When Ar solute at the Cu(111)∥bcc-Ta(110) CSL interface (0.78 nm² of interface per solute atom, supercell with 14:10 surface cells, rotation angle 10.2°, in-plane strains in Ta of 3.1% and -2.7%) is calculated with r²SCAN (remark: not checked against measurements; an idealized interface, with no sites tried inside the Ta; the conductor would break within itself first), the E_seg,FS (solute, bulk Cu substitutional site to Cu fracture surface, negative if bound) is -6.03 eV.
We ran r²SCAN on In segregated to the coincidence interface between Cu(001) and TiN(001) (one solute per 0.83 nm² of interface, lattice-matched at 13:9 surface cells with a 33.7° twist, mismatch strain of 1.5% and 1.5% taken up by TiN) (remark: not checked against measurements; an idealized interface, with no sites tried inside the TiN) and found that its solute segregation energy to the free TiN fracture surface relative to a substitutional site in bulk Cu (negative if bound) is 0.37 eV.